Computed values

## tetragonal MgHg₂Cd₂Te₅ in I4̄m2
DFT-r2SCAN results
theoretical direct band gap: 0.64 eV

## trigonal Sc₂CrF₉ in P3̄m1
DFT-r2SCAN results
volume per atom: 15.4 Å³ per atom

## rhombohedral Ba₂PCl in R3̄m
the study of doping limits (r2SCAN, against HSE06's band edges) results
E_F − E_V at the p-type doping limit: 0.78 eV
depth of the n-type pinning level below the bottom of the conduction band: -0.692 eV

## Mg2Cu3Si in P63/mmc
DFT-r2SCAN results
volume per atom: 14.0 Å³ per atom

## orthorhombic Zr₃CTe (0 1 0) surface in Cmcm
DFT-r2SCAN results
E_surf: 0.93 J/m^2

## LaMg5Ga2 in Immm
r2SCAN+rVV10 results
total magnetic moment per atom: 0.00 μB per atom

## C14 W₂Ni₃Si (0001) surface
DFT-r2SCAN results
E_surf: 3.06 J/m^2

## tetragonal Ba₂NpMoO₆ in I4/m, double counting: following, kelvin: 600
PBEsol+DMFT at 600 K with plain 5f bands results
DMFT magnetic-ion character of the band-edge states (lesser of the two edge values, 0 if there is no gap or a broad band defines it): 0.00 %

## orthorhombic SrLaCu₄ in Immm
DFT-r2SCAN results
ρ: 6.25 g/cm³
E_hull (compound itself excluded from the hull): 32 meV per atom
energy of cohesion: 3.66 eV per atom
DOS at the Fermi level: 0.63 per eV per atom

## tetragonal ZrPtGe₂ in P4/nmm
DFT-r2SCAN results
formation energy per atom: -0.65 eV per atom

## tetragonal Si₂BAs in I4̄2d
DD-RSH-CAM with spin-orbit coupling results
theoretical bandgap difference (lowest direct − fundamental, DD-RSH-CAM): 0.00 eV

## Na2Ba2FeTi3Si4O18 in P1
r2SCAN+U results
theoretical direct band gap: 1.44 eV
theoretical electronic band gap E_g with SOC included: 1.42 eV

## monoclinic Cu₂HgGeS₄ in Pc
DFT-HSE06 results
theoretical direct band gap: 1.36 eV
theoretical electronic band gap E_g with SOC included: 1.35 eV
ρ: 5.41 g/cm³
E_hull (compound itself excluded from the hull): 9 meV per atom
measured: Cu2HgGeS4 (high-temperature orthorhombic, Pmn21): band gap = 1.6 eV; Cu2HgGeS4 (stannite, I-42m): density = 5.53 g/cm³ (300 K, X-ray)

## Cu6MoO8 in Pm-3, (111) surface
the study of adsorption in HSE06 (starting from r2SCAN's structures) results
HSE06 adsorption energy of OH: 0.31 eV

## orthorhombic ScIr₅ (1 3 1) surface in Cmmm
RPBE results
remark: on (131), C next to Ir, O to Ir and Sc
RPBE activation energy for CO₂* dissociation: 0.59 eV
RPBE dissociative adsorption energy of CO₂ (adjacent fragments): -1.42 eV
RPBE transition-state energy for CO₂ dissociation: -0.02 eV

## monoclinic Tb₃Co₂Ge₄ (2 0 1̄) surface in C2/m
DFT-r2SCAN results
electron work function: 3.19 eV